Calculated properties

Task: estimate the DFT-r2SCAN result for an ordered alloy with W substituting for 1 of 16 Cu atoms in copper (Fm-3m) (Cu$_{15}$W cell with Im-3m symmetry, no net charge) (remark: good to about 1 Å³).
Answer: misfit volume per W solute atom with respect to the pure host 5.7 Å^3